DFT results

formula	symmetry	case	functional	remark	formation energy with Fermi level in mid gap [eV]
defect chalcopyrite Al2HgSe4	-	selenium self-interstitial, in the growth that favours it most	r2SCAN with HSE06 band edges	-	1.91
Ga7InN8	Cm	carbon-on-nitrogen substitution, site 2a at 0.69 0 0.0, in equilibrium with the phases into which the crystal would decompose	r2SCAN with HSE06 band edges	further charges may be stable	2.96
CsNO2	P3121	K on Cs's site, in equilibrium with the phases into which the crystal would decompose	r2SCAN with HSE06 band edges	-	0.37
double perovskite WMgCa2O6	-	calcium antisite on the magnesium site, in the growth that favours it most	r2SCAN with HSE06 band edges	further charges may be stable	0.85